Calculated properties

La2Ge2Si (C2/m) was studied in r²SCAN, where its stiffness coefficient c11 equals 143 GPa, its stiffness coefficient c12 equals 31.8 GPa, its stiffness coefficient c13 equals 34.0 GPa, its stiffness coefficient c22 equals 107 GPa, its stiffness coefficient c23 equals 63.7 GPa and its stiffness coefficient c33 equals 122 GPa.

Sr2Al2Si3 (C2/m) was studied in r²SCAN, where its stiffness coefficient c11 equals 106 GPa, its stiffness coefficient c12 equals 24.6 GPa, its stiffness coefficient c13 equals 27.9 GPa, its stiffness coefficient c22 equals 94.6 GPa, its stiffness coefficient c23 equals 40.5 GPa and its stiffness coefficient c33 equals 101 GPa.

C10H8MnO6 (C2/c) was studied in r2SCAN+rVV10, where its stiffness coefficient c11 equals 59.7 GPa, its stiffness coefficient c12 equals 23.2 GPa, its stiffness coefficient c13 equals 12.7 GPa, its stiffness coefficient c22 equals 19.8 GPa, its stiffness coefficient c23 equals 9.3 GPa and its stiffness coefficient c33 equals 11.4 GPa.

Within r²SCAN, Sc6GeSe5 (C2/m) is found to have a stiffness coefficient c11 of 146 GPa, a stiffness coefficient c12 of 45.7 GPa, a stiffness coefficient c13 of 58.4 GPa, a stiffness coefficient c22 of 146 GPa, a stiffness coefficient c23 of 60.1 GPa and a stiffness coefficient c33 of 132 GPa.

Sr2Pd3O8 (C2/m) was studied in r²SCAN, where its stiffness coefficient c44 equals 49.1 GPa, its stiffness coefficient c55 equals 52.2 GPa, its stiffness coefficient c66 equals 21.1 GPa, its stiffness coefficient c15 equals -4.4 GPa, its stiffness coefficient c25 equals -3.2 GPa and its stiffness coefficient c35 equals -2.0 GPa.

Within r2SCAN+U, NiTaO4 (P2/c) is found to have a stiffness coefficient c46 of -2.3 GPa.

C4H6CdN8S2 (P21/c) was studied in r2SCAN+rVV10, where its stiffness coefficient c46 equals 2.4 GPa.

SrSc2Ni3 (P4/mmm) was studied in r²SCAN, where its stiffness coefficient c11 equals 124 GPa, its stiffness coefficient c12 equals 53.2 GPa, its stiffness coefficient c13 equals 49.4 GPa, its stiffness coefficient c33 equals 140 GPa, its stiffness coefficient c44 equals 27.7 GPa and its stiffness coefficient c66 equals 39.6 GPa.

RbNaO (P4/nmm) was studied in r²SCAN, where its stiffness coefficient c11 equals 72.5 GPa, its stiffness coefficient c12 equals 16.4 GPa, its stiffness coefficient c13 equals 32.2 GPa, its stiffness coefficient c33 equals 55.4 GPa, its stiffness coefficient c44 equals 14.7 GPa and its stiffness coefficient c66 equals 24.6 GPa.

Within r2SCAN+rVV10, MgZnSnSe4 (I-4) is found to have a stiffness coefficient c11 of 50.9 GPa, a stiffness coefficient c12 of 29.8 GPa, a stiffness coefficient c13 of 29.8 GPa, a stiffness coefficient c33 of 53.6 GPa, a stiffness coefficient c44 of 28.2 GPa and a stiffness coefficient c66 of 29.4 GPa.

Sc3Pd4 (R-3) was studied in r²SCAN, where its stiffness coefficient c11 equals 156 GPa, its stiffness coefficient c12 equals 107 GPa, its stiffness coefficient c13 equals 93.6 GPa, its stiffness coefficient c33 equals 196 GPa, its stiffness coefficient c44 equals 24.5 GPa and its stiffness coefficient c14 equals 0.8 GPa.

CaPdPb (Pnma) was studied in r²SCAN, where its stiffness coefficient c11 equals 79.2 GPa, its stiffness coefficient c12 equals 37.3 GPa, its stiffness coefficient c13 equals 50.4 GPa, its stiffness coefficient c22 equals 108 GPa, its stiffness coefficient c23 equals 70.1 GPa and its stiffness coefficient c33 equals 102 GPa.

SrLaAuSeS2 (Cmcm) was studied in r2SCAN+rVV10 (remark: elastically unstable), where its stiffness coefficient c11 equals 117 GPa, its stiffness coefficient c12 equals 39.9 GPa, its stiffness coefficient c13 equals 21.2 GPa, its stiffness coefficient c22 equals 69.8 GPa, its stiffness coefficient c23 equals 30.0 GPa and its stiffness coefficient c33 equals 87.2 GPa.

Ti2SbS6 (C2/m) was studied in r2SCAN+rVV10, where its stiffness coefficient c46 equals 25.4 GPa.

Within r²SCAN, AuGaO2 (R-3m) is found to have a stiffness coefficient c11 of 268 GPa, a stiffness coefficient c12 of 105 GPa, a stiffness coefficient c13 of 111 GPa, a stiffness coefficient c33 of 467 GPa, a stiffness coefficient c44 of 28.0 GPa and a stiffness coefficient c14 of 4.5 GPa.

Within r²SCAN, Ca2RuP4 (P21/c) is found to have a stiffness coefficient c46 of -9.8 GPa.

Within r²SCAN, B-type AlP3O9 (P21/c) is found to have a stiffness coefficient c46 of -1.7 GPa.

RbCO2N5 (Cc) was studied in r²SCAN, where its stiffness coefficient c11 equals 30.4 GPa, its stiffness coefficient c12 equals 12.7 GPa, its stiffness coefficient c13 equals 10.4 GPa, its stiffness coefficient c22 equals 21.6 GPa, its stiffness coefficient c23 equals 11.7 GPa and its stiffness coefficient c33 equals 19.4 GPa.

Within r²SCAN, Ti2Fe2Ir2InGa (P-4m2) is found to have a stiffness coefficient c11 of 300 GPa, a stiffness coefficient c12 of 70.2 GPa, a stiffness coefficient c13 of 157 GPa, a stiffness coefficient c33 of 232 GPa, a stiffness coefficient c44 of 101 GPa and a stiffness coefficient c66 of 26.2 GPa.

Within r2SCAN+rVV10, Mg2CdTeSe2 (Cmc21) is found to have a stiffness coefficient c44 of 12.9 GPa, a stiffness coefficient c55 of 12.8 GPa and a stiffness coefficient c66 of 14.5 GPa.

Within r²SCAN, Ca2Ir2In3 (C2/m) is found to have a stiffness coefficient c11 of 103 GPa, a stiffness coefficient c12 of 55.4 GPa, a stiffness coefficient c13 of 52.9 GPa, a stiffness coefficient c22 of 140 GPa, a stiffness coefficient c23 of 92.2 GPa and a stiffness coefficient c33 of 125 GPa.

RhPd5Zn6 (Cmmm) was studied in r²SCAN, where its stiffness coefficient c11 equals 255 GPa, its stiffness coefficient c12 equals 91.4 GPa, its stiffness coefficient c13 equals 160 GPa, its stiffness coefficient c22 equals 254 GPa, its stiffness coefficient c23 equals 161 GPa and its stiffness coefficient c33 equals 169 GPa.

Within r²SCAN, double perovskite Sr2YSbO6 is found to have a stiffness coefficient c46 of 5.5 GPa.

lepidocrocite (FeO(OH)) (Cmc21) was studied in r2SCAN+U+rVV10, where its stiffness coefficient c11 equals 245 GPa, its stiffness coefficient c12 equals 38.3 GPa, its stiffness coefficient c13 equals 81.8 GPa, its stiffness coefficient c22 equals 108 GPa, its stiffness coefficient c23 equals 76.3 GPa and its stiffness coefficient c33 equals 260 GPa.